Calculated properties

[transition-state theory on rev-vdW-DF2//r²SCAN+rVV10] bare Cu(111), reaction Ru(tmm)(CO)3 → Ru(tmm)(CO)2* + CO* (Ru(tmm)(CO)3 = tricarbonyl(trimethylenemethane)ruthenium) at a full inhibitor layer of trichloro(propyl)silane (bound by Si(nPr)Cl3 → SiC3H7Cl2* + Cl*; 2.0 per nm²), 1.48 nm² cell, gas at 10 Pa (remark: not checked against measurements; a spectator ligand has slipped on or left its metal; the inhibitors move aside, over an unknown barrier; with estimated vibrations): log10 of the rate constant from the adsorbed state in s⁻¹ at 250 °C = -7.5, log10(k_rev/s⁻¹) at 250 °C = 11.9, log10(forward TOF / s⁻¹) at 250 °C, without the back reaction = -17.4
[HSE06-D3(BJ)//r²SCAN+rVV10] a-HfO2 (6.7 OH/nm²), reaction [C6H4N3]* + Hf(NMe2)4 → NMe2* + [C6H4N3]Hf(NMe2)3* (Hf(NMe2)4 = tetrakis(dimethylamido)hafnium) at a full inhibitor layer of benzotriazole (bound by benzotriazole + OH* → C6H4N3* + H2O; 4.2 per nm²), simulation cell cross-section 1.19 nm² (remark: not checked against measurements; a product has no bond to the surface, and might desorb; one patch of a glass that a learned potential made): reaction energy to the adsorbed products, relative to the separated reactants = -0.63 eV
[rev-vdW-DF2//r²SCAN+rVV10] bare TiN(100), MoCl5 adsorbed on a full inhibitor layer of ethanethiol (bound by EtSH → C2H5S* + ½ H2; 5.0 per nm²), less one molecule per cell,, 1.78 nm² cell (remark: not checked against measurements): E_ads of the molecule (negative = bound) = -3.04 eV
[transition-state theory on optB88-vdW//r²SCAN+rVV10] clean (0001) surface of ruthenium, reaction MoO2(acac)2 → MoO2(acac)* + acac* (MoO2(acac)2 = bis(acetylacetonato)dioxomolybdenum), 1.57 nm² periodic slab, gas held at 10 Pa (remark: r2SCAN+rVV10 missed its lab check on sticking probabilities; a bond of the adsorbed molecule is much longer than in the gas; a higher saddle may lie on the way; an unconfirmed saddle; with estimated vibrations): log10 of the rate constant from the adsorbed state in s⁻¹ at 250 °C = 8.3
[transition-state theory on rev-vdW-DF2//r²SCAN+rVV10] clean (110) surface of tungsten, reaction [C4H9S]* + Ta(NMe2)5 → NMe2* + [C4H9S]Ta(NMe2)4 (Ta(NMe2)5 = pentakis(dimethylamido)tantalum) at a full inhibitor layer of butanethiol (bound by BuSH → C4H9S* + ½ H2; 6.1 per nm²), less one molecule per cell,, 1.48 nm² periodic slab, gas held at 10 Pa (remark: not checked against measurements; an inhibitor lifts off the surface, over an unknown barrier; from a constrained structure, not a true saddle; the final products' energy is unknown; the reference layer relaxed to a lower form; with estimated vibrations): log10(net TOF / s⁻¹) at 150 °C, without competing reactions = -102.4, log10(net TOF / s⁻¹) at 250 °C, without competing reactions = -84.1, log10(net TOF / s⁻¹) at 350 °C, without competing reactions = -71.5
[transition-state theory on rev-vdW-DF2//r²SCAN+rVV10] a-SiO2 (4.1 OH/nm²), dicarbonyl(methylcyclopentadienyl)(nitrosyl)molybdenum adsorbed on a full inhibitor layer of (dimethylamino)trimethylsilane (bound by SiMe3(NMe2) + H* → SiC3H9* + C2H7N; 2.8 per nm²), less one molecule per cell,, 1.45 nm² periodic slab, gas held at 10 Pa (remark: not checked against measurements; one patch of a glass that a learned potential made; the slab has a lower form; with estimated vibrations): log10(equilibrium coverage) of the molecularly adsorbed species at 250 °C, as a fraction of sites and with reactions neglected = -8.5